Simulation summary

When Sc6FeS2 (P-62m) is calculated with r²SCAN, the resistivity times mean free path along worst axis is 49.7 ×10⁻¹⁶ Ω m² and the spin polarisation of current is 1 %.

We ran r²SCAN+U on Bi6FeNb3O18 (P1) and found that its elastic constant (C45) is 0.9 GPa, its elastic constant (C46) is -1.0 GPa and its elastic constant (C56) is -1.6 GPa.